DFT results

| compound | system | theory | remark | result |
|---|---|---|---|---|
| reduced-density amorphous InGaZnO4 (ρ = 4.75 g cm⁻³) | In atom (bonded to 5 O; 3.90 Å from the defect) at an O vacancy holding one H (charge -1; as H on metal; the missing O was bonded to 2 In and 1 Ga; nearest metals Ga at 1.9 Å, In at 2.0 Å, In at 2.2 Å, Zn at 3.3 Å and Zn at 3.4 Å) | r²SCAN | such values missed their lab check, which had only other elements; a learned potential made the glass; the structure isn't a minimum in HSE06; metals trap two of the electrons, and in HSE06 such forms are almost never as stable as charge +1 | ¹¹⁵In nuclear quadrupole coupling constant (C_Q) -249 MHz; EFG tensor asymmetry 0.68 |
| am-In2O3 | In atom (bonded to 5 O; to 6 O without the defect; 2.59 Å from the defect) at an O vacancy (charge +2; the missing O was bonded to 4 In; nearest metals In at 1.9 Å, In at 2.3 Å, In at 2.6 Å, In at 2.8 Å and In at 3.0 Å) | LAK on r²SCAN geometries | such values missed their lab check, which had only other elements; a learned potential made the glass | ¹¹⁵In nuclear quadrupole coupling constant (C_Q) -156 MHz |
| amorphous In-Ga-Zn-O (In:Ga:Zn = 10:1:1) | In atom (bonded to 6 O; 3.81 Å from the defect) at interstitial H (charge -1; as a hydroxyl; nearest metals In at 2.6 Å, Ga at 2.7 Å, In at 2.7 Å, In at 2.7 Å and In at 2.8 Å) | r²SCAN | such values missed their lab check, which had only other elements; a learned potential made the glass; it may ionize in a larger cell; metals trap two of the electrons, and in HSE06 such forms are almost never as stable as charge +1 | ¹¹⁵In nuclear quadrupole coupling constant (C_Q) 200 MHz; EFG tensor asymmetry 0.55 |
| amorphous In-Zn oxide (In:Zn = 1:3) | In atom (bonded to 6 O at 2.09 to 2.44 Å), defect-free, quenched sample 4 | LAK on r²SCAN geometries | such values missed their lab check, which had only other elements; a learned potential made the glass; the sign means little, as η is near 1 | ¹¹⁵In nuclear quadrupole coupling constant (C_Q) -196 MHz |
| a-In-Zn-O (cation ratio In:Zn = 1:1) | In atom (bonded to 6 O; 2.96 Å from the defect) at interstitial H (charge -1; as a hydroxyl; nearest metals Zn at 2.7 Å, In at 2.7 Å, In at 2.8 Å, Zn at 2.8 Å and In at 3.0 Å) | HSE06 on r²SCAN geometries | such values missed their lab check, which had only other elements; a learned potential made the glass; it may ionize in a larger cell; metals trap two of the electrons, and in HSE06 such forms are almost never as stable as charge +1; includes a lasting rearrangement of the glass | ¹¹⁵In nuclear quadrupole coupling constant (C_Q) -277 MHz |
| amorphous In-Ga-Zn-O (In:Ga:Zn = 3:1:1) | In atom (bonded to 5 O at 2.05 to 2.29 Å), quenched structure 1, no defects | HSE06 on r²SCAN geometries | such values missed their lab check, which had only other elements; a learned potential made the glass | ¹¹⁵In nuclear quadrupole coupling constant (C_Q) 161 MHz |
| amorphous In-Zn oxide (In:Zn = 2:1) | In atom (bonded to 6 O at 2.12 to 2.24 Å), defect-free, quenched sample 1 | LAK on r²SCAN geometries | such values missed their lab check, which had only other elements; a learned potential made the glass | ¹¹⁵In nuclear quadrupole coupling constant (C_Q) -109 MHz |
| amorphous In-Ga-Zn-O (In:Ga:Zn = 1:1:4) | In atom (bonded to 5 O; 3.75 Å from the defect) at an O vacancy holding one H (charge +1; as H on metal; the missing O was bonded to 4 Zn; nearest metals Zn at 2.1 Å, Zn at 2.3 Å, Zn at 2.4 Å, Zn at 2.6 Å and Zn at 3.3 Å) | LAK on r²SCAN geometries | such values missed their lab check, which had only other elements; a learned potential made the glass; includes a lasting rearrangement of the glass | ¹¹⁵In nuclear quadrupole coupling constant (C_Q) -211 MHz |
| amorphous In-Ga-Zn-O (In:Ga:Zn = 5:1:3) | In atom (bonded to 5 O; to 6 O without the defect; 2.34 Å from the defect) at an O vacancy (charge 0; the missing O was bonded to 4 In; nearest metals In at 1.8 Å, In at 2.2 Å, In at 2.3 Å, In at 2.5 Å and In at 3.7 Å) | HSE06 on r²SCAN geometries | such values missed their lab check, which had only other elements; a learned potential made the glass | ¹¹⁵In nuclear quadrupole coupling constant (C_Q) 301 MHz |
| amorphous In-Ga-Zn-O (In:Ga:Zn = 2:1:1) | In atom (bonded to 5 O and 1 H; to 6 O without the defect; 2.07 Å from the defect) at an O vacancy holding two H (charge +2; as one H on metal and a hydroxyl; the missing O was bonded to 2 In and 2 Zn; nearest metals Zn at 1.9 Å, In at 2.2 Å, In at 2.2 Å, Zn at 2.6 Å and Zn at 3.5 Å) | r²SCAN | such values missed their lab check, which had only other elements; a learned potential made the glass | ¹¹⁵In nuclear quadrupole coupling constant (C_Q) -244 MHz; EFG tensor asymmetry 0.37 |
| a-In-Ga-O (cation ratio In:Ga = 2:1) | In atom (bonded to 5 O at 2.03 to 2.46 Å), quenched structure 1, no defects | r²SCAN | such values missed their lab check, which had only other elements; a learned potential made the glass | ¹¹⁵In nuclear quadrupole coupling constant (C_Q) 202 MHz; EFG tensor asymmetry 0.74 |
| a-In-Ga-O (cation ratio In:Ga = 3:1) | In atom (neighbours O at 2.12, 2.14, 2.15, 2.19 and 2.56 Å; H at 1.82 Å; nearest metal In at 3.13 Å; 1.82 Å from the defect) at interstitial H (charge -1; as H on metal; nearest metals In at 1.8 Å, In at 1.9 Å, Ga at 3.1 Å, In at 3.2 Å and In at 3.4 Å) | LAK on r²SCAN geometries | such values missed their lab check, which had only other elements; a learned potential made the glass; usually not the lowest form at this charge; includes a lasting rearrangement of the glass | ¹¹⁵In nuclear quadrupole coupling constant (C_Q) 225 MHz; EFG tensor asymmetry 0.26 |
| amorphous In-Ga-Zn-O (In:Ga:Zn = 2:2:1) | In atom (bonded to 6 O at 2.08 to 2.36 Å), quenched structure 3, no defects | r²SCAN with semicore states | such values missed their lab check, which had only other elements; a learned potential made the glass | ¹¹⁵In nuclear quadrupole coupling constant (C_Q) 174 MHz |
| amorphous In-Ga-Zn-O (In:Ga:Zn = 5:1:6) | In atom (neighbours O at 2.02, 2.05, 2.13 and 2.13 Å; nearest metal Zn at 3.04 Å; 2.29 Å from the defect) at an O vacancy (charge +2; the missing O was bonded to 1 In, 1 Ga and 2 Zn; nearest metals Zn at 2.0 Å, Ga at 2.1 Å, In at 2.3 Å, Zn at 2.8 Å and Zn at 3.0 Å) | r²SCAN | such values missed their lab check, which had only other elements; a learned potential made the glass | ¹¹⁵In nuclear quadrupole coupling constant (C_Q) 589 MHz; EFG tensor asymmetry 0.32 |
| amorphous In-Ga-Zn oxide (In:Ga:Zn = 3:2:1) | In atom (bonded to 6 O; 3.79 Å from the defect) at an O vacancy (charge 0; the missing O was bonded to 3 In and 1 Ga; nearest metals Ga at 1.4 Å, In at 1.8 Å, In at 2.3 Å, In at 2.9 Å and Ga at 3.7 Å) | r²SCAN | such values missed their lab check, which had only other elements; a learned potential made the glass; the structure isn't a minimum in HSE06 | ¹¹⁵In nuclear quadrupole coupling constant (C_Q) 99 MHz; EFG tensor asymmetry 0.38 |
| amorphous In-Ga-Zn-O (In:Ga:Zn = 3:1:2) | In atom (bonded to 6 O; to 5 O without the defect; 2.60 Å from the defect) at interstitial H (charge -1; as a hydroxyl; nearest metals In at 2.6 Å, In at 2.6 Å, Ga at 2.7 Å, Zn at 2.8 Å and In at 3.1 Å) | HSE06 on r²SCAN geometries | such values missed their lab check, which had only other elements; a learned potential made the glass; it may ionize in a larger cell; metals trap two of the electrons, and in HSE06 such forms are almost never as stable as charge +1 | ¹¹⁵In nuclear quadrupole coupling constant (C_Q) 132 MHz |